With r²SCAN, we obtain for SrMg₂Si₂ (I4/mmm, tetragonal) a V/N of 22.6 A^3/atom. Calculations on Sr₃AsClBr₂ (P4/mmm, tetragonal) with HSE06 yield an E_f of -2.10 eV atom⁻¹. Calculations on hexagonal close-packed Al (+1.2% shear strain between [1-100] and [0001]) with PBEsol (remark: without LO-TO splitting) yield a highest-frequency Γ mode without LO–TO splitting of 319 1/cm. With r²SCAN, we obtain for Zn₂PbO₄ (Fd3̄m, cubic) (remark: without LO-TO splitting) a highest-frequency Γ mode without LO–TO splitting of 623 1/cm. With HSEsol, we obtain for YAgGa (P6₃/mmc, hexagonal) an average DOS within approximately ±0.2 eV of the Fermi level of 0.478 states/eV per atom. Calculations on ZrRhPdCu (Pmmm, orthorhombic) with HSE06 yield a V/N of 15.0 A^3/atom. With r²SCAN, we obtain for ordered Hf₀.₅Ti₀.₅Al (P4/mmm, tetragonal) a cell length a of 4.096 Å, a c-axis lattice parameter of 4.139 Å, a mass per unit volume of 6.704 g cm⁻³, an average nearest-neighbor distance ⟨dNN⟩ of 2.896 Å, a shortest bond length from Ti to its first coordination sphere of 2.896 Å and a longest Ti bond length in the first coordination shell of 2.911 Å. Calculations on Mg₂SnPbPAs₃ (P1, triclinic) with PET-OMAD-S (machine-learned potential) yield a bulk modulus B0 of 47 GPa. With r²SCAN+rVV10, we obtain for CaAuNiGe₂ (I4̄m2, tetragonal) an E_f of -0.45 eV atom⁻¹. With r²SCAN, we obtain for TiTa2Ge6 (C222) a V/N of 15.9 A^3/atom. Calculations on ordered LaCl₁.₅I₁.₅ (P6̄, hexagonal) with r²SCAN yield a lowest zone-center optical phonon frequency (negative if imaginary) of 61.62 1/cm, an average electronic part of the relative permittivity of 4.445, an orientationally averaged refractive index in the long-wavelength limit of 2.108 and a ne − no of 0.062. With PET-OMat-S (machine-learned potential), we obtain for Na₄H₂O₂BrCl (Pm, monoclinic) (-2% uniaxial strain along [010]) a lowest zone-center optical phonon frequency (negative if imaginary) of 68.61 1/cm. Calculations on Al₂RuCu (Fm3̄m, cubic) with r²SCAN yield a lowest zone-center optical phonon frequency (negative if imaginary) of 161.7 1/cm, an electron-phonon mass enhancement parameter λ of 0.356 and an electron mean free path at 300 K of 9.712 nm. With MACE-MPA-0 (machine-learned potential), we obtain for Cs2Sn2PSb (P3m1) a c44 of 8.40 GPa, a Poisson's ratio νH in the Hill approximation of 0.292, a polycrystalline longitudinal elastic wave velocity vl of 2.607 km s⁻¹, a transverse elastic wave velocity in the polycrystal of 1.413 km s⁻¹ and a Debye temperature ΘD from the average sound velocity of 140.0 K. With mBEEF, we obtain for InSn2Te3 (P-3m1) a V/N of 31.0 A^3/atom. With BLYP, we obtain for Mg₂CuAl (Amm2, orthorhombic) (remark: doubtful: it includes the strain energy of another functional's geometry) an E_f of -0.11 eV atom⁻¹. Calculations on FeCu₃ (P4/mmm, tetragonal) with PBEsol+SOC yield a net spin moment of 0.00 μB per atom. Calculations on Ta2O5 (C2/m) (-2% biaxial strain in the (100) plane) with HSE06 yield a calculated energy gap of 4.22 eV. Measurements on unstrained Ta2O5 (phase not stated) find a band gap of 3.9 eV. Calculations on VGaCo₂ (P4/mmm, tetragonal) with LDA (remark: without LO-TO splitting) yield a highest-frequency Γ mode without LO–TO splitting of 296 1/cm. With PBEsol, we obtain for Ag₂InAlO₄ (P3̄m1, trigonal) a static εr of 10.3. With HSE06, we obtain for In₂Al₅As₅Bi₂ (R3m, rhombohedral) a calculated energy gap of 0.42 eV. With EAM (force field), we obtain for L12 AuPd₃ (remark: without LO-TO splitting) a highest-frequency Γ mode without LO–TO splitting of 190 1/cm. Calculations on BaAu (P6₃/mmc, hexagonal) with PBEsol yield a c13 of 24.28 GPa, a c33 of 86.81 GPa, a c44 of 14.29 GPa, a Poisson's ratio νH in the Hill approximation of 0.324, a polycrystalline longitudinal elastic wave velocity vl of 2.695 km s⁻¹ and a transverse elastic wave velocity in the polycrystal of 1.375 km s⁻¹. With r²SCAN, we obtain for ordered Ge₁.₅Si₁.₅C (Pmm2, orthorhombic) (at 4.5 GPa) an average DOS within approximately ±0.2 eV of the Fermi level of 0.025 states/eV per atom. With PBEsol, we obtain for Ba₂SrTi₃O₉ (P3m1, trigonal) a cell length a of 5.592 Å, a c-axis lattice parameter of 6.861 Å, a mass per unit volume of 5.809 g cm⁻³ and an average nearest-neighbor distance ⟨dNN⟩ of 2.058 Å. Calculations on GePtO₄ (Cmmm, orthorhombic) with MACE-MPA-0 (machine-learned potential) yield a bulk modulus B0 of 177 GPa. Calculations on hexagonal InGaO₃ (P6₃/mmc, hexagonal) (-2.25% uniaxial strain along [11-20]) with LDA yield an E(ε) − E(0) of 3.358 meV per atom and an applied uniaxial stress (σ > 0 for tension) of -4.254 GPa. With PET-MAD-S 1.6 (machine-learned potential), we obtain for CuMgAs (P6₃mc, hexagonal) an E_f of -0.39 eV atom⁻¹. With r²SCAN, we obtain for Sc2HfCu (P4/mmm) (-0.5% uniaxial strain along [001]) a calculated energy gap of 0.00 eV. Calculations on NbVW₂ (P4/mmm, tetragonal) with HSE12 yield a calculated energy gap of 0.00 eV. Calculations on LaCuGa₂ (R3̄m, rhombohedral) with HSE06 yield a bulk modulus B0 of 74 GPa. Calculations on VWRuC (P6̄m2, hexagonal) with HSE06 yield an average DOS within approximately ±0.2 eV of the Fermi level of 0.425 states/eV per atom.